Computed values

| compound | space group | functional | remark | result |
|---|---|---|---|---|
| LiBC$_2$O$_4$F$_2$ | Cmcm | DFT-r2SCAN | - | hole mass (along c) 1.9 m_e; hole mass (along b) 26 m_e |
| La2W2N5 | P4/mmm | DFT-r2SCAN | - | field gradient Vzz (W) 35.4 ×10²¹ V/m²; field gradient's asymmetry (W) 0.00 |
| Rb$_3$WI$_2$F$_6$ | C2/m | r²SCAN+U shifted to the HSE06 gap | - | refractive index at 589 nm (along a) 1.56; refractive index at 589 nm (along b) 1.57; refractive index at 589 nm (along c) 1.60 |
| NaAcTe$_2$ | R$\bar{3}$m | r²SCAN+rVV10 | - | energy above hull 0.0 meV/atom; cohesive energy 4.15 eV/atom; density 5.78 g/cm³; formation energy with spin-orbit coupling -1.644 eV/atom |
| Am2Ti2O5S2 | I4/mmm | DFT-r2SCAN | - | net magnetic moment 1.1 μB/atom |
| BiCuO$_2$ | Immm | DFT-r2SCAN | elastically unstable | density 7.67 g/cm³ |
| K4MgU3N8 | R-3m | DFT-r2SCAN | - | r2SCAN gap without the coupling 1.43 eV |
| Sc$_3$Rh$_4$Al | R$\bar{3}$m | DFT-r2SCAN | - | wavelength (dip in reflectance) 410 nm; reflectance (dip in reflectance) 32 % |